First-principles data

## free-standing (101) slab of polar orthorhombic (Pca21) HfO₂ with 8 cation layers, polar axis c, with 3 × (O replaced by NH) on each face per 36 Å² cell
r2SCAN+rVV10 results
remark: the same calculation in HSE06 missed its lab check; it may have no barrier to the lower form; sensitive to the arrangement of H; only metastable; the k-mesh can miss a band edge
depth of the bulk valence band maximum below the vacuum level of the positive polar face: 4.97 eV
ionisation energy from the bulk band edge (polarisation's negative face): 6.82 eV

## freestanding (110)-oriented tetragonal Hf₀.₅Zr₀.₅O₂ (P42/nmc) thin film with a thickness of 6 cation layers, indexed on a 3.6 × 3.6 × 5.2 Å cell, Hf and Zr in alternate planes, with 1 H2O taken up on each face per 26 Å² cell
HSE06 on r2SCAN+rVV10 geometries results
remark: not checked against measurements; it may have no barrier to the lower form; sensitive to the arrangement of H; only metastable; the k-mesh can miss a band edge
E_vac − E_VBM averaged over both surfaces: 7.49 eV
average electron affinity (EA) of the top and bottom surfaces: 2.20 eV
calculated E_gap (counting any surface states): 5.3 eV

## free-standing (100) slab of polar orthorhombic (Pca21) ZrO₂ with 8 cation layers, polar axis c, bare
HSE06 on r2SCAN+rVV10 geometries results
remark: this method missed its lab check; the k-mesh can miss a band edge
depth of the bulk valence band maximum below the average of the two surface vacuum levels: 8.55 eV